First-principles data

With r2SCAN meta-GGA, we obtain for a sheet of SnZnSSe (remark: doubtful) an electron affinity of 3.82 eV.
With vdW-DF-cx, we obtain for monoclinic Mg4CaSr5Ba6 (No. 12) a density of states within about 0.4 eV of the Fermi level of 1.115 states/eV per atom.